Task: estimate the rev-vdW-DF2 result for the reaction Zr(CH3)2Cp2* + H* → Zr(CH3)Cp2* + CH4* on Si-terminated ZrSi2(021) (axes c < a < b).
Answer: Zr-C distance in the transition state (breaking bond) 2.46 Å, C-H distance in the transition state (forming bond) 1.56 Å, magnitude of the transition state's imaginary frequency (rigid slab) 1022 cm-1, net Bader charge on the adsorbate in the transition state -0.09 e and zero-point correction to the forward barrier -0.03 eV